Simulation summary

| Formula | Case | Theory | Remark | Result |
|---|---|---|---|---|
| complexation of aqueous Ti(OH)4(H2O)2 by C6H9NO6 to form Ti(C6H6NO6)(OH)(H2O) plus 4 H2O | ligand, in any protonation state: nitrilotriacetate | ωB97M-V/SMD//B3LYP-D4 with 12 explicit outer waters | not checked against measurements, and ωB97M-V/SMD's mean absolute error on binding constants is 1.8 log units; a structure keeps a stray imaginary mode | log K at 25 °C 15.0; Δ_rG° at 25 °C -85.7 kJ/mol |
| the aqueous equilibrium [MoO4]²⁻ + C2H6O2 ⇌ [MoO3(C2H4O2)(H2O)]²⁻ | ligand, in any protonation state: ethylene glycol | PBE0-D3(BJ)/SMD//B3LYP-D4 with 12 explicit outer waters | not checked against measurements, and ωB97M-V/SMD's mean absolute error on binding constants is 1.8 log units | log K at 25 °C -7.1 |
| ligand-exchange equilibrium [SbF5(OH)]⁻ + HF ⇌ [SbF6]⁻ + H2O in water | - | PBE0-D3(BJ)/SMD//B3LYP-D4 with no outer waters | not checked against measurements, and ωB97M-V/SMD's mean absolute error on binding constants is 8.1 log units | log K at 25 °C 2.9 |
| ligand-exchange equilibrium [MoO3(OH)]⁻ + C2H6O2 ⇌ [MoO3(C2H5O2)]⁻ + H2O in water | ligand, in any protonation state: ethylene glycol | PBE0-D3(BJ)/SMD//B3LYP-D4 with 12 explicit outer waters | not checked against measurements, and ωB97M-V/SMD's mean absolute error on binding constants is 1.8 log units | log K at 25 °C -1.8 |
| aqueous speciation reaction [Zr(OH)4(H2O)2] + NH3 = [Zr(NH3)(OH)4(H2O)] + H2O | - | PBE0-D3(BJ)/SMD//B3LYP-D4 with no outer waters | not checked against measurements, and ωB97M-V/SMD's mean absolute error on binding constants is 8.1 log units | log K at 25 °C 3.0 |
| complexation of aqueous TaO(OH)3(H2O)2 by C4H6O6 to form Ta(C4H4O6)(OH)3(H2O) plus 2 H2O | ligand, in any protonation state: L-tartrate | ωB97M-V/SMD//B3LYP-D4 with 12 explicit outer waters | not checked against measurements, and ωB97M-V/SMD's mean absolute error on binding constants is 1.8 log units | log K at 25 °C 6.4; Δ_rG° at 25 °C -36.6 kJ/mol |
| aqueous speciation reaction [MoO2(OH)2(H2O)] + H2O2 = [MoO2(O2)(H2O)2] + H2O | ligand, in any protonation state: peroxide | ωB97M-V/SMD//B3LYP-D4 with 12 explicit outer waters | not checked against measurements, and ωB97M-V/SMD's mean absolute error on binding constants is 1.8 log units | log K at 25 °C 6.1; Δ_rG° at 25 °C -34.7 kJ/mol |
| aqueous speciation reaction [WO2(C2H4O2)(OH)2(H2O)] + C2H4O2 = [WO2(C2H4O2)2(OH)2] + H2O | ligand, in any protonation state: acetate | DLPNO-CCSD(T)/CBS//B3LYP-D4 plus ωB97M-V/SMD solvation with no outer waters | not checked against measurements, and ωB97M-V/SMD's mean absolute error on binding constants is 8.1 log units | log K at 25 °C -1.1 |